- amorphous SiOₓ with x = 1.5 (modelled as Si44O66), reaction Si-Si + H2 → Si-H + H-Si of one molecule with one Si-Si bond, at one 2.36 Å bond picked for a low transition state and for a low product, with the attacked Si bonded to 2 O and 2 Si, and the leaving Si to 2 O and 2 Si at angles of 100°, 101° and 108° to the bond: r2SCAN+rVV10 (remark: the glass is a bond-switching model) ZPVE contribution to the reactant-complex energy (w.r.t. the infinitely separated molecule and glass) 0.14 eV, ZPE-corrected minus uncorrected reaction energy (both measured from the free gas and the empty glass) 0.19 eV